r2SCAN+rVV10 gives an anatase cell of 8 TiO₂ units with beryllium replacing 1 of the titanium atoms and 2 H in the interstices (relaxed to zero stress, lowest-energy configuration sampled, SG P1, axes as in ideal anatase, a ≤ b) (remark: this method missed its lab check) a soft-mode frequency along the a axis of 240 cm⁻¹, a soft-mode frequency along the b axis of 231 cm⁻¹, a soft-mode wavenumber along c of 280 cm⁻¹, a proportion of the ionic dielectric response along a arising from the soft phonon of 0.13, a relative weight of the soft mode in the phonon part of the permittivity (E ∥ b) of 0.24 and a proportion of the ionic dielectric response along c arising from the soft phonon of 0.19. DFT (PBEsol) gives the Sr₃Ti₂O₇ member of the Ruddlesden-Popper homologous series ((001) film clamped to the lattice of LaNiO3, space group Ccce, the ideal Ruddlesden-Popper cell's axes a ≤ b) (remark: the same calculation in r2SCAN+rVV10 missed its lab check; r2SCAN+rVV10 missed a lab check of how strain shifts anatase's soft mode) a soft-mode frequency along the a axis of 122 cm⁻¹, a soft-mode frequency along the b axis of 122 cm⁻¹, a soft-mode wavenumber along c of 204 cm⁻¹, a proportion of the ionic dielectric response along a arising from the soft phonon of 0.11, a relative weight of the soft mode in the phonon part of the permittivity (E ∥ b) of 0.11 and a proportion of the ionic dielectric response along c arising from the soft phonon of 0.41. DFT (PBEsol) predicts that perovskite-structured SrHfO₃ (biaxially strained (001) film, ε = 0%, Pnma structure, pseudocubic axes a_pc ≤ b_pc) (remark: the same calculation in r2SCAN+rVV10 missed its lab check; r2SCAN+rVV10 missed a lab check of how strain shifts anatase's soft mode) has a soft-mode frequency along the a axis of 132 cm⁻¹, a soft-mode frequency along the b axis of 123 cm⁻¹, a soft-mode wavenumber along c of 132 cm⁻¹, a proportion of the ionic dielectric response along a arising from the soft phonon of 0.11, a relative weight of the soft mode in the phonon part of the permittivity (E ∥ b) of 0.25 and a proportion of the ionic dielectric response along c arising from the soft phonon of 0.11. r2SCAN+rVV10 gives rutile TiO2 ((001) film clamped to the lattice of RhO2, space group P42/mnm, the ideal rutile cell's axes a ≤ b) (remark: this method missed its lab check; r2SCAN+rVV10 missed a lab check of how strain shifts anatase's soft mode; undoped rutile TiO2 comes out much too soft) a soft-mode frequency along the a axis of 146 cm⁻¹, a soft-mode frequency along the b axis of 146 cm⁻¹, a soft-mode wavenumber along c of 141 cm⁻¹, a proportion of the ionic dielectric response along a arising from the soft phonon of 0.96, a relative weight of the soft mode in the phonon part of the permittivity (E ∥ b) of 0.96 and a proportion of the ionic dielectric response along c arising from the soft phonon of 1. DFT (PBEsol) gives Ba-doped rutile TiO₂ with 1 Ba replacing Ti and 1 O vacancy per 16 formula units (space group P1, lowest-energy configuration sampled, fully relaxed at zero pressure, a ≤ b in the parent rutile frame) (remark: the same calculation in r2SCAN+rVV10 missed its lab check; the rutile cell is partly reconstructed; the rutile cell can't hold a distortion that may lower it; the cell is polar, so this may be a frozen ferroelectric's response; undoped rutile TiO2 comes out much too soft) a soft-mode frequency along the a axis of 220 cm⁻¹, a soft-mode frequency along the b axis of 186 cm⁻¹, a soft-mode wavenumber along c of 198 cm⁻¹, a proportion of the ionic dielectric response along a arising from the soft phonon of 0.10, a relative weight of the soft mode in the phonon part of the permittivity (E ∥ b) of 0.10 and a proportion of the ionic dielectric response along c arising from the soft phonon of 0.10. DFT-LDA predicts that rutile TiO₂ with 1 Ti replaced by Al and 1 by Ta in a supercell of 8 formula units (lowest-energy arrangement considered, -2% biaxial epitaxial strain, (001) film, space group Cm, No. 8, ideal rutile axes ordered a ≤ b) (remark: the same calculation in r2SCAN+rVV10 missed its lab check; the cell is polar, so this may be a frozen ferroelectric's response; r2SCAN+rVV10 missed a lab check of how strain shifts anatase's soft mode; undoped rutile TiO2 comes out much too soft) has a soft-mode frequency along the a axis of 114 cm⁻¹, a soft-mode frequency along the b axis of 114 cm⁻¹, a soft-mode wavenumber along c of 131 cm⁻¹, a proportion of the ionic dielectric response along a arising from the soft phonon of 0.34, a relative weight of the soft mode in the phonon part of the permittivity (E ∥ b) of 0.34 and a proportion of the ionic dielectric response along c arising from the soft phonon of 0.11. DFT (PBEsol) gives a perovskite (BaTiO₃)_8 cell with Y occupying 1 and Ta occupying 1 of the Ti positions (stress-free monoclinic Cm phase, most stable ordering found, pseudocubic frame with a ≤ b ≤ c) (remark: the same calculation in r2SCAN+rVV10 missed its lab check; the cell is polar, so this may be a frozen ferroelectric's response) a soft-mode frequency along the a axis of 130 cm⁻¹, a soft-mode frequency along the b axis of 130 cm⁻¹, a soft-mode wavenumber along c of 149 cm⁻¹, a proportion of the ionic dielectric response along a arising from the soft phonon of 0.14, a relative weight of the soft mode in the phonon part of the permittivity (E ∥ b) of 0.14 and a proportion of the ionic dielectric response along c arising from the soft phonon of 0.38. r2SCAN+rVV10 gives perovskite SrTiO3 with 1 Ba for Sr in 4 formula units ((110) film at -2% biaxial strain, space group Pmm2, pseudocubic axes a ≤ b) (remark: this method missed its lab check; functionals disagree on how polar it is; for one orientation of the dopants; the cell is polar, so this may be a frozen ferroelectric's response; its symmetry isn't settled; r2SCAN+rVV10 missed a lab check of how strain shifts anatase's soft mode; omits the quantum motion that keeps real SrTiO3 non-polar) a soft-mode frequency along the a axis of 113 cm⁻¹, a soft-mode frequency along the b axis of 113 cm⁻¹, a soft-mode wavenumber along c of 142 cm⁻¹, a proportion of the ionic dielectric response along a arising from the soft phonon of 0.11, a relative weight of the soft mode in the phonon part of the permittivity (E ∥ b) of 0.11 and a proportion of the ionic dielectric response along c arising from the soft phonon of 0.29. DFT (PBEsol) gives rutile TiO₂ (commensurately strained (100) thin film on WO₂, film space group C2, in the ideal rutile frame) (remark: the same calculation in r2SCAN+rVV10 missed its lab check; r2SCAN+rVV10 missed a lab check of how strain shifts anatase's soft mode; undoped rutile TiO2 comes out much too soft) a soft-mode frequency along the a axis of 135 cm⁻¹, a soft-mode frequency along the b axis of 131 cm⁻¹, a soft-mode wavenumber along c of 181 cm⁻¹, a proportion of the ionic dielectric response along a arising from the soft phonon of 0.17, a relative weight of the soft mode in the phonon part of the permittivity (E ∥ b) of 0.27 and a proportion of the ionic dielectric response along c arising from the soft phonon of 0.92. DFT (PBEsol) predicts that perovskite LaScO3 ((001) film at +1% biaxial strain, space group P21/m, pseudocubic axes a ≤ b) (remark: the same calculation in r2SCAN+rVV10 missed its lab check; r2SCAN+rVV10 missed a lab check of how strain shifts anatase's soft mode) has a soft-mode frequency along the a axis of 151 cm⁻¹, a soft-mode frequency along the b axis of 129 cm⁻¹, a soft-mode wavenumber along c of 151 cm⁻¹, a proportion of the ionic dielectric response along a arising from the soft phonon of 0.35, a relative weight of the soft mode in the phonon part of the permittivity (E ∥ b) of 0.59 and a proportion of the ionic dielectric response along c arising from the soft phonon of 0.26. r2SCAN+rVV10 gives rutile-phase TiO₂ doped substitutionally with 1 Sc in place of Ti and interstitially with 1 Li per 8 formula units (space group P1, lowest-energy configuration sampled, fully relaxed at zero pressure, a ≤ b in the parent rutile frame) (remark: this method missed its lab check; functionals disagree on whether it's polar; the cell is polar, so this may be a frozen ferroelectric's response; undoped rutile TiO2 comes out much too soft) a soft-mode frequency along the a axis of 43 cm⁻¹, a soft-mode frequency along the b axis of 43 cm⁻¹, a soft-mode wavenumber along c of 54 cm⁻¹, a proportion of the ionic dielectric response along a arising from the soft phonon of 0.50, a relative weight of the soft mode in the phonon part of the permittivity (E ∥ b) of 0.17 and a proportion of the ionic dielectric response along c arising from the soft phonon of 0.18. r2SCAN+rVV10 predicts that rock-salt MgO with 4 Be for Mg in 16 formula units (one quasi-random cell, (111) film at -2% biaxial strain, space group P1, pseudocubic axes a ≤ b ≤ c) (remark: this method missed its lab check; for one orientation of the dopants; r2SCAN+rVV10 missed a lab check of how strain shifts anatase's soft mode) has a soft-mode frequency along the a axis of 423 cm⁻¹, a soft-mode frequency along the b axis of 423 cm⁻¹, a soft-mode wavenumber along c of 437 cm⁻¹, a proportion of the ionic dielectric response along a arising from the soft phonon of 0.06, a relative weight of the soft mode in the phonon part of the permittivity (E ∥ b) of 0.17 and a proportion of the ionic dielectric response along c arising from the soft phonon of 0.17. r2SCAN+rVV10 predicts that rutile-type TiO₂ with 1 Al on the Ti sublattice and 1 F on the O sublattice per 8-formula-unit cell (lowest-energy arrangement considered, (101) film with in-plane lattice parameters fixed to those of RuO₂, SG P1, axes as in ideal rutile) (remark: this method missed its lab check; for one orientation of the dopants; r2SCAN+rVV10 missed a lab check of how strain shifts anatase's soft mode; undoped rutile TiO2 comes out much too soft) has a soft-mode frequency along the a axis of 76 cm⁻¹, a soft-mode frequency along the b axis of 169 cm⁻¹, a soft-mode wavenumber along c of 125 cm⁻¹, a proportion of the ionic dielectric response along a arising from the soft phonon of 0.12, a relative weight of the soft mode in the phonon part of the permittivity (E ∥ b) of 0.17 and a proportion of the ionic dielectric response along c arising from the soft phonon of 0.58. DFT (PBEsol) predicts that rutile-type TiO₂ with 6 Sn substituted for Ti per 8 formula units (SQS, no configurational averaging, zero stress, space group: Cm, axes: ideal rutile cell, a ≤ b) (remark: the same calculation in r2SCAN+rVV10 missed its lab check; functionals disagree on whether it's polar; undoped rutile TiO2 comes out much too soft) has a soft-mode frequency along the a axis of 83 cm⁻¹, a soft-mode frequency along the b axis of 83 cm⁻¹, a soft-mode wavenumber along c of 373 cm⁻¹, a proportion of the ionic dielectric response along a arising from the soft phonon of 0.29, a relative weight of the soft mode in the phonon part of the permittivity (E ∥ b) of 0.29 and a proportion of the ionic dielectric response along c arising from the soft phonon of 0.70. DFT-LDA predicts that a (111)-oriented SrTiO₃/BaTiO₃ perovskite superlattice (2 and 2 cation planes in turn, stress-free, space group Cm, pseudocubic axes a ≤ b ≤ c) (remark: the same calculation in r2SCAN+rVV10 missed its lab check; the cell is polar, so this may be a frozen ferroelectric's response; omits the quantum motion that keeps real SrTiO3 non-polar) has a soft-mode frequency along the a axis of 80 cm⁻¹, a soft-mode frequency along the b axis of 80 cm⁻¹, a soft-mode wavenumber along c of 94 cm⁻¹, a proportion of the ionic dielectric response along a arising from the soft phonon of 0.49, a relative weight of the soft mode in the phonon part of the permittivity (E ∥ b) of 0.49 and a proportion of the ionic dielectric response along c arising from the soft phonon of 0.39. DFT (PBEsol) gives rutile TiO2 with 4 Ta for Ti and 1 Ti vacancy in 16 formula units (lowest arrangement found, stress-free, space group C2, the ideal rutile cell's axes a ≤ b) (remark: the same calculation in r2SCAN+rVV10 missed its lab check; the rutile cell can't hold a distortion that may lower it; functionals disagree on whether it's polar; the cell is polar, so this may be a frozen ferroelectric's response; undoped rutile TiO2 comes out much too soft) a soft-mode frequency along the a axis of 56 cm⁻¹, a soft-mode frequency along the b axis of 56 cm⁻¹, a soft-mode wavenumber along c of 63 cm⁻¹, a proportion of the ionic dielectric response along a arising from the soft phonon of 0.18, a relative weight of the soft mode in the phonon part of the permittivity (E ∥ b) of 0.18 and a proportion of the ionic dielectric response along c arising from the soft phonon of 0.25.